DFT results

At the Tersoff (force field) level, ZnO [R3m, #160] (uniaxially strained by +4.5% along [0001], zero transverse strain) shows an energy relative to the unstrained cell of 15.97 meV/atom and a uniaxial stress, positive in tension of 9.491 GPa. According to DFT (r2SCAN), Ga4P3N [P63mc, #186] has a highest zone-centre vibration of the computed cell of 564.3 cm⁻¹ and an energy of mixing from GaN and GaP in the P63mc structure of 114.1 meV/atom. According to DFT-PBEsol, Cs2NiBr5 [I4mm] has a lattice constant a of 7.523 Å, a lattice constant c of 10.05 Å, a density of 4.229 g/cm³ and a mean distance to the nearest neighbour of 2.689 Å. According to BEEF-vdW, AgSc2AsSe2 [I-4m2] has a bulk modulus of 45 GPa. According to DFT (r2SCAN), Mg2SeTe [I-42d] (-0.75% biaxial strain in the (100) plane) has an energy relative to the unstrained cell of 0.466 meV/atom and a mean in-plane stress, positive in tension of -0.331 GPa. At the DFT-PBEsol level, AlRu3Mo2 [P4/mmm, #123] shows a density of states within about 0.2 eV of the Fermi level of 0.901 states/eV per atom, a shear modulus (Hill average) of 115.2 GPa, a Young's modulus (Hill average) of 302.8 GPa, an elastic constant C11 of 443.1 GPa, an elastic constant C12 of 134.1 GPa and an elastic constant C13 of 239.3 GPa. At the optB88-vdW level, Bi3AuCo [P21/m, #11] ((001)-plane biaxial strain: +1%) shows a density of states within about 0.2 eV of the Fermi level of 0.613 states/eV per atom. According to DFT (r2SCAN), Cu2Mo [I4/mmm, #139] has a density of 9.600 g/cm³, a mean distance to the nearest neighbour of 2.548 Å, a lattice constant a of 2.622 Å, a lattice constant c of 11.23 Å and a mean distance from the Mo site to its 12 nearest neighbours of 2.672 Å. At the optB88-vdW level, NbAu [P4/nmm] shows a lowest optical phonon at the zone centre (negative if imaginary) of 45.76 cm⁻¹. At the hybrid DFT (HSE06) level, Al5AsSb4 [R3m] shows a calculated band gap of 1.07 eV. At the DFT (r2SCAN) level, MgPd5P [P4/mmm] shows a phonon-limited resistivity at 300 K of 11.0 μΩ cm. At the DFT (r2SCAN) level, ZnAu2La3 [P4/mmm, #123] shows a volume of 26.7 Å³/atom. At the DFT-PBEsol level, PtLi2H6 [Fm-3m, #225] (+3.6% (001) biaxial strain, out-of-plane dimension fixed) (remark: without LO-TO splitting) shows a top optical phonon of 2124 cm-1. At the rVV10 level, CdI2-type NiO2 (applied [11-20]–[0001] shear of +4.5%) (remark: doubtful: it relaxed to a cell whose proportions differ from the given one's by over 8%) shows a calculated smallest direct gap of 0.898 eV. According to DFT (r2SCAN), PdCs2F6 [P-3m1, #164] has a lattice constant a of 6.193 Å, a density of 4.844 g/cm³, a mean distance to the nearest neighbour of 2.191 Å, a shortest distance from F to its first shell of neighbours of 1.923 Å and a longest distance from F to its first shell of neighbours of 1.923 Å. According to DFT-PBEsol, LuKO2 [P63/mmc, #194] has a long-wavelength refractive index (mean over directions) of 1.936 and a birefringence (extraordinary less ordinary index) of -0.158. According to hybrid DFT (HSE06), Ga2TeSe [R-3m, #166] (applied [11-20]–[1-100] shear of +1.5%) has a density of states within about 0.2 eV of the Fermi level of 0.390 states/eV per atom, a mean Fermi velocity of 9.905 10⁵ m/s, an energy relative to the unstrained cell of 0.399 meV/atom and a shear stress of 0.317 GPa. According to TM, Ir2ZrSc [Fm-3m, #225] (remark: doubtful: it includes the strain energy of another functional's geometry) has an energy of formation of -0.84 eV/atom. At the r²SCAN+rVV10 level, Zn6S5Se [C222, #21] (remark: doubtful: it includes the strain energy of another functional's geometry) shows an energy of formation of -0.98 eV/atom. According to r²SCAN+rVV10, Pb2ZrS5Se [P3m1, #156] has a volume of 24.5 Å³/atom. At the vdW-DF level, GaAuMn [P63/mmc, #194] (remark: doubtful: it includes the strain energy of another functional's geometry) shows an energy of formation of 0.02 eV/atom. According to DFT-PBEsol, Zn2Co [P-3m1, #164] has a volume of 12.4 Å³/atom. At the r²SCAN+D3(BJ) level, TaS2IBr [P-1, #2] shows an energy of formation of -0.99 eV/atom. According to HISS, Al5IrTi [P4/mmm, #123] has an elastic constant C44 of 72.00 GPa, a Poisson's ratio (Hill average) of 0.261, a longitudinal speed of sound in a polycrystal of 6.508 km/s, a transverse speed of sound in a polycrystal of 3.702 km/s and an elastic Debye temperature of 486.6 K.